First-principles data

Zn in place of one Ti atom 0.4 Å below the Si/Ti-terminated TiSi(210) surface, axes b < c < a
functional: RPBE on rescaled rev-vdW-DF2 geometries
remark: the same calculation in rev-vdW-DF2 missed its lab check on pure metals
substitution energy (Zn taken from solid Zn, Ti returned to solid Ti): 1.37 eV
segregation energy (from the like site 5.1 Å deep, negative if this site is favored): -1.68 eV